[DFT-r2SCAN] amorphous InGaZnO4 cooled from the melt at 270 K/ps, O atom (bonded to 2 In and 1 Ga; 2.47 Å from the defect) at an O vacancy (charge +2; the missing O was bonded to 3 In and 1 Ga; nearest metals In at 2.0 Å, In at 2.2 Å, Ga at 2.8 Å, In at 2.8 Å and In at 3.5 Å) (remark: such values missed their lab check; a learned potential made the glass; the structure isn't a minimum in HSE06; includes a lasting rearrangement of the glass): quadrupole coupling C_Q of ¹⁷O = 5.52 MHz, field-gradient asymmetry η = 0.16